With HSE06, we obtain for a neutral In monovacancy (site 2 of 2) in InScO3 (R3, #146) (40-atom cell, from the pure elements) a defect formation energy of 7.95 eV.